Calculated properties

HSE06 hybrid DFT run on SrCaU2O8 (space group P2/m) (remark: doubtful: it includes the strain energy of another functional's geometry) finished: mixing enthalpy with respect to R-3m SrUO4 and R-3m CaUO4 = 6.514 meV per atom